Computed values

Formula & Space group & Functional & Result \\
\hline
trigonal Co$_2$InGe$_2$ & P$\bar{3}$m1 & PBEsol & basal-plane ρλ 14.68 10⁻¹⁶ Ω m²; ρλ product along [001] 39.12 10⁻¹⁶ Ω m²; Poisson's ratio ν$_H$ in the Hill approximation 0.345; longitudinal acoustic velocity (polycrystalline average) 4.846 km/s; transverse acoustic velocity v$_T$ in polycrystalline form 2.358 km/s; Debye temperature from elastic constants 320.5 K \\
rhombohedral Cd$_5$S$_2$Se$_2$Te & R3m & PET-OMat-S+D3(BJ) (machine-learned potential) & formation enthalpy -0.5 eV per atom \\